DFT results

Si substituting for Sc at the Σ3 (112)[1-10] symmetric tilt grain boundary in L12 Al3Sc (substituting for Sc 3.5 Å from the boundary plane, one solute atom per 1.64 nm²) was studied in r²SCAN (remark: not checked against measurements), where its solute segregation energy, referenced to a substitutional site in bulk Al₃Sc (negative values favour segregation) equals -0.43 eV.
Within r²SCAN, Cl substituting for Al at the coincidence interface of Al3Sc(111) with O-terminated α-quartz SiO2(0001) (substituting for Al 0.6 Å from the interface plane, one solute atom per 0.87 nm², matched at 3:4 surface cells, rotated by 30°, SiO2 strained by 1.7% and 1.7%) (remark: not checked against measurements; an idealized interface, with no sites tried inside the SiO2; the partner has distorted; a lower structure may exist; the solute relaxes over 1 Å off that site) is found to have a solute segregation energy, referenced to a substitutional site in bulk Al₃Sc (negative values favour segregation) of -2.69 eV.